HISS run on Mg3ZnAl3Ge2 (P31m), neutral Al vacancy, 27-atom cell finished: electronic density of states near the Fermi level (within about 0.4 eV) = 0.209 states/eV per atom
BLYP run on tetragonal Ba2SrMgO (P4/mmm, tetragonal) finished: electronic density of states near the Fermi level (within about 0.4 eV) = 0.751 states/eV per atom
HISS run on Zr4AsN2S (P-6m2) finished: electronic density of states near the Fermi level (within about 0.4 eV) = 0.306 states/eV per atom
GGA-PBEsol run on Au2Ni3Sn2 (R-3m), neutral Ni-on-Au antisite, 28-atom cell finished: electronic density of states near the Fermi level (within about 0.4 eV) = 0.557 states/eV per atom
mBEEF run on trigonal In3As2Sb (P-3m1, trigonal), neutral Sb self-interstitial, supercell size: 24 atoms finished: electronic density of states near the Fermi level (within about 0.4 eV) = 0.318 states/eV per atom
r²SCAN+D3(BJ) run on monoclinic ordered Zr0.5Ti0.5Se2 (P2/m, monoclinic), Rh at the Ti position, doped with 12.5% rhodium finished: electronic density of states near the Fermi level (within about 0.4 eV) = 0.173 states/eV per atom
r²SCAN run on tetragonal Ta3Os (P4/mmm, tetragonal) finished: electronic density of states near the Fermi level (within about 0.4 eV) = 0.430 states/eV per atom
HSE run on trigonal Y3Cu2In3 (P31m, trigonal), neutral In vacancy, supercell size: 24 atoms finished: electronic density of states near the Fermi level (within about 0.4 eV) = 0.533 states/eV per atom